- orthorhombic ordered Ge0.5Si0.5O2 [Cmmm], under an applied pressure of 6 GPa: r²SCAN volume 8.4 Å³ per atom
- rhombohedral ordered Si0.5Ge0.5 [R-3m]: GGA-PBE volume 21.9 Å³ per atom